| crystal | symmetry | system | functional | remark | surface energy [J/m2] |
|---|---|---|---|---|---|
| Hf2AlC MAX phase(0001) slab | - | - | r2SCAN meta-GGA | - | 2.07 |
| TiFeCuSb(210) slab | F-43m | - | r2SCAN meta-GGA | - | 1.01 |
| NaSbSe2(102) slab | P2_1/c | - | r2SCAN+rVV10 | - | 0.34 |
| YPd4Cu6Au2(011) slab | Immm | - | r2SCAN meta-GGA | - | 1.44 |
| Ca3Nb4O12F2 | C2/c | (711) surface | r2SCAN meta-GGA | - | 0.90 |
| LaAl2Ge2(01-12) slab | P-3m1 | - | r2SCAN meta-GGA | - | 0.77 |
| IrPt8Zn2Al(113) slab | P4/mmm | - | r2SCAN meta-GGA | - | 1.67 |
| LuScSb2(01-11) slab | P-3m1 | - | r2SCAN+rVV10 | - | 1.23 |
| CuAl3PN5(105) slab | P-42_1m | - | r2SCAN meta-GGA | - | 2.47 |
| LiCu3(0001) slab | P6_3/mmc | - | r2SCAN meta-GGA | - | 1.23 |
| YCuSe2(11-20) slab | P3m1 | - | r2SCAN meta-GGA | - | 0.65 |
| Cu2PtAl | I-4m2 | (213) surface | r2SCAN+rVV10 | - | 1.94 |
| AlIr2O6(101) slab | P4_2/mnm | - | r2SCAN meta-GGA | - | 2.25 |
| Cu4Ga3AlTe8(102) slab | P-4 | - | r2SCAN+rVV10 | may be polar | 0.57 |
| Ni3IrAs4Se4 | P1 | (010) surface | r2SCAN meta-GGA | - | 0.63 |
| Ru4SnGe2Si | P1 | (2-10) surface | r2SCAN meta-GGA | - | 1.74 |